Q: What does DFT (r2SCAN) give for Sr₂C₁₂HF in P-6m2?
A: The modulus of rigidity is 88 GPa and the E-modulus is 219 GPa.

Task: estimate the PBEsol, with HSE06's band energies result for ZnSiSb2 in I-42d (carriers: holes).
Answer: acoustic-phonon share of the inverse hole mobility 1/μ_h (nearest 5%) 25 % and m*_DOS,h (HSE06 bands) 0.30 m_e

Task: estimate the DFT-PBEsol result for a (10-17)-oriented surface of molybdenum diboride in R-3m.
Answer: γ_surf 2.09 J m⁻²

Task: estimate the vdW-DF-cx result for Al₂GaZn₂ in I4/mmm.
Answer: density 5.36 g/cm³, energy relative to the most stable decomposition products 24 meV/atom and electronic density of states at the Fermi level N(E_F) 0.33 per eV per atom

Task: estimate the DFT (r2SCAN) result for a (10-11)-oriented surface of N₄ScTa₂Zr in P-3m1.
Answer: WF 3.35 eV

Task: estimate the r2SCAN, with independent particles result for Al₃Ru in Pm-3m.
Answer: Im(ñ) of the film at 193 nm 2.57, n (film, λ = 193 nm) 2.16 and thickness giving an optical density (OD) of 3 at a wavelength of 193 nm 40 nm

In the lab, GeTe (R3m) shows a density of 6.14 g/cm³ and a cohesive energy of 589 kJ/mol (heats of formation).
Task: estimate the r2SCAN+rVV10 result for germanium telluride in P6₃mc.
Answer: density 5.93 g/cm³, energy relative to the most stable decomposition products 48 meV/atom and cohesive energy (E_coh) 3.30 eV/atom

Q: What does DFT (r2SCAN) give for a (111)-oriented surface of CoNi₃Si₈ in Pm-3m (NSP calculation)?
A: The γ_surf is 1.30 J m⁻².

Task: estimate the r2SCAN+rVV10 result for In₂SnTe₃ in P-3m1.
Answer: enthalpy of formation -0.34 eV/atom

Task: estimate the r2SCAN+U result for Ca2AgNi2V2O8(AsO4) in Ibca (remark: the magnetic order is undecided).
Answer: magnetic moment per atom 0.00 μ_B/atom

Q: What does DFT (r2SCAN) give for KPt₂Zn₂ in I4/mmm?
A: The ω_p,mid/ω_p,max (principal values) is 0.63, the integrated solar absorptance A_sol of an optically flat surface is 46 %, the visible light transmittance of a film 10 nm thick is 32 %, the −ε_1/ε_2 at 633 nm is 0.00, the reflectivity at 633 nm is 47 % and the reflectance difference between polarizations at 633 nm is 14 points.

Q: What does DFT (r2SCAN) give for Ca3In2O4 in P-3m1?
A: The enthalpy of formation is -2.38 eV/atom.

Q: What does phonons at Γ and the response to a field (r2SCAN) give for AuInSb₈Zn₂ in P2₁ (temperature: 600, bands: hse06, carriers: holes, doping: 19)?
A: The AMSET input static dielectric constant ε_0 is 17.2 and the effective polar-optical-phonon (POP) energy is 13 meV.

Q: What does DFT (r2SCAN) give for Hf₂MgN₆Sc₂Ti in C2/m?
A: The enthalpy of formation is -1.93 eV/atom.

Q: What does DFT (r2SCAN) give for the (110) surface of KTlRe2O8 in Pmn21?
A: The γ_surf is 0.20 J m⁻².

Q: What does DFT (r2SCAN) give for TaW₃ in Fm-3m?
A: The enthalpy of formation is -0.09 eV/atom.